Simulation summary

formula; system; theory; remark; Ru 3d5/2 chemical shift referenced to the substrate's own Ru 3d5/2 line [eV]
bare RuAl(110); "surface Ru atom (bonded to 6 Al and 4 Ru, and to O of the adsorbate; level with the adsorbate-free surface's top heavy atom; one of 4 alike) beside reacted O3 (split into 3 × O (on Al and Ru)), coverage 1.00 per nm²"; PBEsol ΔSCF on r²SCAN+rVV10 geometries; "its lab check passed, but had no case like this; other products may be lower"; 0.31